At the DFT (PBEsol) level, In2YCsBr3Cl3 (P1) shows a mean electronic relative permittivity of 3.722 and a long-wavelength refractive index (mean over directions) of 1.929.

According to r2SCAN+D4, Al2Se5 (I4/m) (-2% uniaxial strain along [100]) has a mean electronic relative permittivity of 8.418 and a long-wavelength refractive index (mean over directions) of 2.901.

According to r2SCAN+D4, ThAg2Cs2S4 (C2/m) has a mean electronic relative permittivity of 4.979 and a long-wavelength refractive index (mean over directions) of 2.231.

At the AK13 level, Th2N2Se (P-3m1) (-2% uniaxial strain along [1-100]) shows a mean electronic relative permittivity of 7.159 and a long-wavelength refractive index (mean over directions) of 2.676.